## CuZn$_2$CdO$_4$ (Pm)
PBEsol results
mean distance between the copper site and the 4 closest atoms: 1.980 Å